Simulation summary

## PdNa3H5 in P4/mbm, #127
DFT (r2SCAN) results
energy separation between the two highest valence bands: 0.48 eV

## C16H14Cl2Mo2N6O5 in P-1, #2
r2SCAN+rVV10 results
energy separation between the two highest valence bands: 0.06 eV

## C13H20Br2O5 in P1, #1
r2SCAN+rVV10 results
energy separation between the two highest valence bands: 0.25 eV

## barium zinc oxide in Pnma, #62
DFT (r2SCAN) results
energy separation between the two highest valence bands: 0.00 eV

## disilver dichromate in C2/m, #12
DFT (r2SCAN) results
energy separation between the two highest valence bands: 0.41 eV

## silver gallium germanium sulfide in P1, #1
DFT (r2SCAN) results
energy separation between the two highest valence bands: 0.17 eV

## TlSr2IO6 in R3
DFT (r2SCAN) results
energy separation between the two highest valence bands: 0.54 eV

## TiPN3 in C2/c
DFT (r2SCAN) results
energy separation between the two highest valence bands: 0.00 eV

## C20H14F2O3 in P-1
r2SCAN+rVV10 results
energy separation between the two highest valence bands: 0.02 eV

## Rb2BaP4O12 in I-4
DFT (r2SCAN) results
energy separation between the two highest valence bands: 0.00 eV

## C13H15N3O2 in P21/m, #11
r2SCAN+rVV10 results
energy separation between the two highest valence bands: 0.00 eV

## Tl2SnAs2Se6 in P-3
r2SCAN+rVV10 results
energy separation between the two highest valence bands: 0.07 eV